| Formula | Symmetry | System | Theory | Magnetic moment [μB per atom] |
|---|---|---|---|---|
| VFeSb2O8F2 | P-1, #2 | - | PBEsol | 0.21 |
| ZrFeF6 | P4/mmm, #123 | P4/mmm ordering, 67% unlike pairs | r²SCAN | 0.50 |
| Cu4Ni3Ir | I4/mmm, #139 | at 15 GPa | r²SCAN | 0.25 |
| FeGaI6 | Cm | at 0.5 GPa | PBEsol0 | 0.62 |